trigonal AlIn2Ga3As6 in P31m was studied in r2SCAN meta-GGA, where its highest zone-centre vibration of the computed cell equals 362.5 cm⁻¹ and its energy of mixing from InGaAs2 and AlGaAs2 in the P3m1 structure equals -5.254 meV/atom.

Within GGA-PBEsol, tetragonal hafnium titanate in I4_1/a is found to have a highest zone-centre vibration of the computed cell of 771.8 cm⁻¹.

cubic SnSi7 in P-43m was studied in GGA-PBEsol, where its highest zone-centre vibration of the computed cell equals 478.6 cm⁻¹ and its energy of mixing from Si and Sn in the Fd-3m structure equals 90.59 meV/atom.

cubic Zn3CdTe4 in P-43m was studied in PET-MAD-S 1.6 (machine-learned potential), where its highest zone-centre vibration of the computed cell equals 174.1 cm⁻¹ and its energy of mixing from CdTe and ZnTe in the F-43m structure equals 10.36 meV/atom.